anatase HfO2; DFT (PBE); energy relative to the fluorite structure: -96.30 meV/atom
baddeleyite (ZrO2); r2SCAN+rVV10; energy relative to the fluorite structure: -45.64 meV/atom
PbCl2-type SrF2; DFT (PBE); energy relative to the fluorite structure: 46.87 meV/atom
CoSi2 (P6/mmm); r2SCAN meta-GGA (remark: doubtful: it includes the strain energy of another functional's geometry); energy relative to the fluorite structure: 868.3 meV/atom
CaF2 (Pmc21); PET-MAD-S 1.6+D3(BJ) (machine-learned potential); energy relative to the fluorite structure: 208.6 meV/atom
BiO2 (I41/amd); WC (remark: doubtful: it includes the strain energy of another functional's geometry); energy relative to the fluorite structure: -43.12 meV/atom
CeO2 (P42/mnm); DFT (PBEsol); energy relative to the fluorite structure: 176.8 meV/atom